DFT results

the reaction SiHCH2CHCH2* → SiCH2CHCH2* + H* on Si-terminated PtSi(011) (axes b < a < c) was studied in optB88-vdW//rev-vdW-DF2 (remark: the same calculation in rev-vdW-DF2 missed its lab check), where its activation energy from the adsorbed reactant equals 0.74 eV.
Within DFT (r2SCAN), an O atom (bonded to 1 Ga and 3 Zn; 3.54 Å from the defect) at an O vacancy (charge +2; the missing O was bonded to 2 In and 2 Zn; nearest metals In at 2.2 Å, Zn at 2.2 Å, Zn at 2.2 Å, In at 2.3 Å and Zn at 3.6 Å) in amorphous phase of In-Ga-Zn-O with 5:1:6 cation stoichiometry (remark: such values missed their lab check; a learned potential made the glass; includes a lasting rearrangement of the glass) is found to have a NQCC C_Q for ¹⁷O of -2.83 MHz and an EFG asymmetry parameter η of 0.60.
Within scalar-relativistic MP2, an isolated pair of neutral K and Tc atoms (lowest electronic state found, head-on collision, by centre-of-mass energy) (remark: not checked against measurements; less sure, as one determinant describes the pair poorly) is found to have a minimum internuclear distance at a collision energy of 1 eV of 2.280 angstrom.
Ti adatom on freestanding pristine h-BN monolayer, biaxially stretched by 2% (at the transition state for crossing the sheet) was studied in r²SCAN+rVV10, where its sheet deformation energy equals 12.54 eV.